formula; case; functional; remark; isotropic hyperfine coupling constant of ¹⁷⁷Hf [MHz]; ¹⁷⁷Hf anisotropic hyperfine parameter b (A∥ = a + 2b) [MHz]
m-HfO₂; N_O–S_O, charge 0, spin 1/2, on the O site with 4 Hf at a mean 2.20 Å and the O site with 3 Hf at a mean 2.08 Å, about C1 symmetry, nucleus: Hf with 6 O at 2.04 to 2.25 Å and 1 N at 2.33 Å, 2.33 Å from the atom with the most spin; DD-PBE0 on HSE06 geometries; "this charge is never the stable one; the isotropic part lacks core polarization"; 52.1; 8.02